* InGaZnO4 in the amorphous phase, In atom (bonded to 5 O; 3.68 Å from the defect) at interstitial H (charge +1; as a hydroxyl; nearest metals Zn at 2.5 Å, Zn at 2.5 Å, In at 2.6 Å, In at 2.8 Å and In at 3.1 Å): LAK on r²SCAN geometries (remark: such values missed their lab check, which had only other elements; a learned potential made the glass; includes a lasting rearrangement of the glass; the sign means little, as η is near 1) nuclear quadrupole interaction constant C_Q(¹¹⁵In) 216 MHz
* amorphous In-Ga-Zn oxide (In:Ga:Zn = 10:1:1), In atom (bonded to 5 O; 3.88 Å from the defect) at an O vacancy holding two H (charge +2; as one H on metal and a hydroxyl; the missing O was bonded to 3 In; nearest metals In at 1.8 Å, In at 2.3 Å, In at 2.3 Å, In at 3.2 Å and In at 3.6 Å): LAK on r²SCAN geometries (remark: such values missed their lab check, which had only other elements; a learned potential made the glass) nuclear quadrupole interaction constant C_Q(¹¹⁵In) 170 MHz
* amorphous In-Ga-Zn oxide (In:Ga:Zn = 4:2:3), In atom (bonded to 5 O and 1 H; to 5 O without the defect; 2.14 Å from the defect) at interstitial H (charge -1; as H on metal; nearest metals Zn at 1.6 Å, In at 2.1 Å, In at 2.9 Å, In at 3.0 Å and In at 3.1 Å): r2SCAN meta-GGA (remark: such values missed their lab check, which had only other elements; a learned potential made the glass; usually not the lowest form at this charge) nuclear quadrupole interaction constant C_Q(¹¹⁵In) -155 MHz, quadrupolar asymmetry 0.25
* amorphous indium gallium zinc oxide with an atomic ratio of In:Ga:Zn = 5:1:6, In atom (bonded to 6 O at 2.10 to 2.30 Å), defect-free, quenched sample 3: r2SCAN meta-GGA (remark: such values missed their lab check, which had only other elements; a learned potential made the glass) nuclear quadrupole interaction constant C_Q(¹¹⁵In) -86 MHz, quadrupolar asymmetry 0.62
* amorphous indium gallium zinc oxide with an atomic ratio of In:Ga:Zn = 2:1:1, In atom (bonded to 5 O at 2.08 to 2.25 Å), defect-free, quenched sample 6: LAK on r²SCAN geometries (remark: such values missed their lab check, which had only other elements; a learned potential made the glass) nuclear quadrupole interaction constant C_Q(¹¹⁵In) -166 MHz
* amorphous In-Ga-Zn oxide (In:Ga:Zn = 3:1:2), In atom (bonded to 5 O; to 6 O without the defect; 2.10 Å from the defect) at an O vacancy holding one H (charge -1; as H on metal; the missing O was bonded to 3 In and 1 Zn; nearest metals In at 1.7 Å, In at 2.1 Å, In at 2.5 Å, In at 2.7 Å and Zn at 3.7 Å): r2SCAN meta-GGA (remark: such values missed their lab check, which had only other elements; a learned potential made the glass; it may ionize in a larger cell; metals trap two of the electrons, and in HSE06 such forms are almost never as stable as charge +1; the sign means little, as η is near 1) nuclear quadrupole interaction constant C_Q(¹¹⁵In) 205 MHz, quadrupolar asymmetry 0.90
* amorphous InZnO_x (In/Zn = 1/3), In atom (bonded to 4 O and 1 H; to 5 O without the defect; 2.09 Å from the defect) at interstitial H (charge -1; as H on metal; nearest metals In at 2.0 Å, In at 2.1 Å, Zn at 2.4 Å, Zn at 2.6 Å and Zn at 2.7 Å): LAK on r²SCAN geometries (remark: such values missed their lab check, which had only other elements; a learned potential made the glass; usually not the lowest form at this charge; the sign means little, as η is near 1) nuclear quadrupole interaction constant C_Q(¹¹⁵In) -241 MHz
* amorphous InGaO_x (In/Ga = 1/5), In atom (bonded to 6 O; 3.45 Å from the defect) at interstitial H (charge -1; as H on metal; nearest metals Ga at 1.5 Å, Ga at 2.8 Å, Ga at 3.1 Å, Ga at 3.3 Å and In at 3.4 Å): HSE06 on r²SCAN geometries (remark: such values missed their lab check, which had only other elements; a learned potential made the glass; usually not the lowest form at this charge) nuclear quadrupole interaction constant C_Q(¹¹⁵In) -226 MHz
* amorphous In2O3, In atom (bonded to 6 O; to 5 O without the defect; 3.84 Å from the defect) at an O vacancy holding one H (charge +1; as H on metal; the missing O was bonded to 4 In; nearest metals In at 2.2 Å, In at 2.2 Å, In at 2.4 Å, In at 2.6 Å and In at 3.6 Å): LAK on r²SCAN geometries (remark: such values missed their lab check, which had only other elements; a learned potential made the glass; includes a lasting rearrangement of the glass; the sign means little, as η is near 1) nuclear quadrupole interaction constant C_Q(¹¹⁵In) 258 MHz
* amorphous InZnO_x (In/Zn = 1/2), In atom (bonded to 6 O; 3.49 Å from the defect) at an O vacancy (charge 0; the missing O was bonded to 2 In and 2 Zn; nearest metals In at 1.5 Å, Zn at 1.9 Å, In at 2.6 Å, Zn at 3.0 Å and Zn at 3.0 Å): HSE06 on r²SCAN geometries (remark: such values missed their lab check, which had only other elements; a learned potential made the glass; the sign means little, as η is near 1) nuclear quadrupole interaction constant C_Q(¹¹⁵In) 124 MHz
* amorphous indium gallium zinc oxide with an atomic ratio of In:Ga:Zn = 1:1:4, In atom (bonded to 5 O; 2.87 Å from the defect) at an O vacancy holding one H (charge +1; as H on metal; the missing O was bonded to 4 Zn; nearest metals Zn at 2.1 Å, Zn at 2.3 Å, Zn at 2.4 Å, Zn at 2.6 Å and Zn at 3.3 Å): LAK on r²SCAN geometries (remark: such values missed their lab check, which had only other elements; a learned potential made the glass; includes a lasting rearrangement of the glass) nuclear quadrupole interaction constant C_Q(¹¹⁵In) -212 MHz
* amorphous InZnO_x (In/Zn = 1/1), In atom (bonded to 5 O; 3.76 Å from the defect) at an O vacancy holding two H (charge 0; as two H on metals; the missing O was bonded to 4 In; nearest metals In at 2.1 Å, In at 2.1 Å, In at 2.3 Å, In at 2.5 Å and In at 3.5 Å): r2SCAN meta-GGA (remark: such values missed their lab check, which had only other elements; a learned potential made the glass; includes a lasting rearrangement of the glass) nuclear quadrupole interaction constant C_Q(¹¹⁵In) -395 MHz, quadrupolar asymmetry 0.71
* amorphous indium gallium zinc oxide with an atomic ratio of In:Ga:Zn = 2:2:1, In atom (bonded to 4 O at 2.06 to 2.16 Å), defect-free, quenched sample 2: r2SCAN meta-GGA (remark: such values missed their lab check, which had only other elements; a learned potential made the glass) nuclear quadrupole interaction constant C_Q(¹¹⁵In) -294 MHz, quadrupolar asymmetry 0.63
* amorphous In-Ga-Zn oxide (In:Ga:Zn = 3:1:1), In atom (bonded to 6 O; 3.73 Å from the defect) at an O vacancy (charge 0; the missing O was bonded to 2 In and 2 Zn; nearest metals In at 1.8 Å, Zn at 2.0 Å, Zn at 2.1 Å, In at 2.4 Å and Zn at 3.2 Å): LAK on r²SCAN geometries (remark: such values missed their lab check, which had only other elements; a learned potential made the glass) nuclear quadrupole interaction constant C_Q(¹¹⁵In) -266 MHz
* amorphous indium gallium zinc oxide with an atomic ratio of In:Ga:Zn = 2:1:2, In atom (bonded to 6 O; 3.74 Å from the defect) at an O vacancy (charge 0; the missing O was bonded to 2 In and 2 Zn; nearest metals In at 2.0 Å, In at 2.2 Å, Zn at 2.6 Å, Zn at 3.1 Å and In at 3.7 Å): LAK on r²SCAN geometries (remark: such values missed their lab check, which had only other elements; a learned potential made the glass; it may ionize in a larger cell; the sign means little, as η is near 1) nuclear quadrupole interaction constant C_Q(¹¹⁵In) -331 MHz
* amorphous In-Ga-Zn oxide (In:Ga:Zn = 4:1:1), In atom (bonded to 4 O; 3.10 Å from the defect) at an O vacancy (charge +2; the missing O was bonded to 3 In and 1 Ga; nearest metals In at 2.2 Å, Ga at 2.2 Å, In at 2.4 Å, In at 2.7 Å and Zn at 3.0 Å): LAK on r²SCAN geometries (remark: such values missed their lab check, which had only other elements; a learned potential made the glass; includes a lasting rearrangement of the glass) nuclear quadrupole interaction constant C_Q(¹¹⁵In) -64 MHz